The Ge_Ga defect (next to 5 Ga, 1 Sn and 6 Ti) in Ti₄Ga₅Sn [P4/m, tetragonal] (1 in 15) was studied in PBEsol, where its energy of substitution equals 0.03 eV.

The Fe_Rh defect in Zr₅Rh₂Pt [Fmmm, orthorhombic] (1 in 8) was studied in r2SCAN, where its energy of substitution equals 1.74 eV.

Within HSE12s, the (001) facet of Pd₆Au₂Ag [C2/m, monoclinic] (7.9 Å film) is found to have a calculated electronic band gap of 0.00 eV.

In₁₂Ga₃SiN₁₄ [I4̄, tetragonal] was studied in TASK, where its maximum atom-resolved spin moment equals 0.180 μB.

The V_S (q = 0) defect in In₂STe₂ [Cm, monoclinic] (35-atom cell) was studied in HSE06, where its mean outward NN displacement Δr around the defect equals -0.377 Å and its max. displacement of host atoms equals 0.470 Å.

Within r²SCAN+rVV10, MnPt₁₄Pd [P4/mmm, tetragonal] is found to have an electronic density of states near the Fermi level (within about 0.4 eV) of 1.238 states/eV per atom, a spin polarization around the Fermi energy of 3.69 % and a maximum atom-resolved spin moment of 4.143 μB.

Pd₅Zn₄Al [P4/mmm, tetragonal] was studied in PET-OMat-S (machine-learned potential), where its elastic tensor component C11 equals 135.2 GPa, its elastic tensor component C12 equals 154.1 GPa, its elastic tensor component C13 equals 127.2 GPa, its elastic tensor component C33 equals 167.5 GPa and its elastic tensor component C44 equals 67.60 GPa.

Cd substituting for Si in Si2N2O [Cmc21] (1 in 16) was studied in PBEsol, where its total spin moment per cell equals 1.965 μB and its maximum atom-resolved spin moment equals 0.314 μB.

The V_Ga (q = 0) defect (site 3 of 3) in ZrCu₆Ga₆ [C2/m, monoclinic] (26-atom cell, from the pure elements) was studied in MACE-MPA-0 (machine-learned potential), where its formation enthalpy equals 1.48 eV.

Within PBEsol, a neutral Co vacancy (site 1 of 2) in MgCo6Zn6 [Immm] (26-atom cell) is found to have an electronic density of states near the Fermi level (within about 0.4 eV) of 0.780 states/eV per atom, a spin polarization around the Fermi energy of -46.80 %, a total spin moment per cell of 13.34 μB and a maximum atom-resolved spin moment of 1.416 μB.

The Co_Ge (q = 0) defect in Ba₃Co₄Ge₄ [I4̄3m, cubic] (33-atom cell, from the pure elements) was studied in PET-OMat-S (machine-learned potential), where its formation enthalpy equals 2.10 eV.

The (112̄0) facet of BaCa₂Zn₂Ga₂ [R3̄m, rhombohedral] (6.8 Å film) was studied in r2SCAN, where its E_vac − EF equals 3.05 eV.

A neutral Mg-on-Li antisite (site 1 of 2) in Li2MgRuO4 [P2/m] (32-atom cell) was studied in CAM-B3LYP, where its calculated energy of the lowest unoccupied state relative to the highest occupied state equals 4.117 eV, its total spin moment per cell equals 7 μB and its maximum atom-resolved spin moment equals 1.337 μB.

Within PBEsol, the (11-20) surface of CdHgTe2 [P3m1] (4.6 Å film) is found to have a surface energy per unit area of 0.17 J/m².

Ti₆CrMn₃Ir₂ [Amm2, orthorhombic] was studied in r2SCAN, where its enthalpy of formation equals -0.49 eV per atom.

Within vdW-DF, Ba₃Sr₂CaPd₃Ag₃ [C2, monoclinic] is found to have an enthalpy of formation of -0.58 eV per atom.